## the 180° domain wall on (11-20) in R3c LiTaO3, the Y wall, at -3% biaxial strain across the polar axis
r2SCAN+rVV10 results
mean bond length of Li (inside a domain): 2.080 Å
mean bond length of Ta (inside a domain): 1.982 Å
mean bond length of Li (at the wall): 2.090 Å
mean bond length of Ta (at the wall): 1.975 Å
mean bond length of Li (at the moving wall's transition state): 2.054 Å
mean bond length of Ta (at the moving wall's transition state): 1.974 Å

## R3c LiNbO3 with a 180° domain wall on (10-10), X wall with the lattice strained +1% along both directions normal to the polar axis
r2SCAN+rVV10 results
mean bond length of Li (inside a domain): 2.152 Å
mean bond length of Nb (inside a domain): 2.006 Å
mean bond length of Li (at the wall): 2.175 Å
mean bond length of Nb (at the wall): 1.995 Å
mean bond length of Li (at the moving wall's transition state): 2.161 Å
mean bond length of Nb (at the moving wall's transition state): 1.994 Å

## the 180° domain wall on (10-10) in wurtzite LiI, the zigzag inversion boundary IDB*
r2SCAN+rVV10 results
mean bond length of Li (inside a domain): 2.752 Å
mean bond length of Li (at the wall): 2.752 Å
mean bond length of Li (at the moving wall's transition state): 2.737 Å

## R3c LiNb0.364Ta0.636O3 with a 180° domain wall on (11-20), the Y wall, one random arrangement of 220 sites
r2SCAN+rVV10 results
mean bond length of Li (inside a domain): 2.139 Å
mean bond length of Nb (inside a domain): 1.997 Å
mean bond length of Ta (inside a domain): 1.992 Å
mean bond length of Li (at the wall): 2.155 Å
mean bond length of Nb (at the wall): 1.988 Å
mean bond length of Ta (at the wall): 1.984 Å